First-principles data

DFT (PBE) predicts that CdSr3F8 [Pm-3m, no. 221] has a static relative permittivity of 9.

DFT (PBE) gives ZnMgSSe [Pmm2, no. 25] (+1% uniaxial strain along [001]) a static relative permittivity of 9.

PBE+D3(BJ) gives Al2SeS [P-6m2] (on the lattice of Ga2SeS) a static relative permittivity of 9.

DFT (PBEsol) gives Au3RbSe2 [P-3m1, no. 164] (+3.6% biaxial strain in the (0001) plane) a static relative permittivity of 11.

DFT (PBEsol) predicts that AlMgSe2I [P2/m, no. 10] (+3.6% shear strain between [001] and [010]) has a static relative permittivity of 16.

DFT (PBEsol) predicts that Li2TaNbO6 [R3] (at 4 GPa) has a static relative permittivity of 38.

DFT (r2SCAN) gives Cs2GeF6 [Fm-3m] (on the lattice of Cs2SiF6) a static relative permittivity of 5.

DFT (PBE) predicts that wurtzite GaN [P63mc] (-1% biaxial strain in the (0001) plane) has a static relative permittivity of 11. Experimentally, unstrained GaN (hexagonal, P63mc) has a static permittivity of 9 (298 K).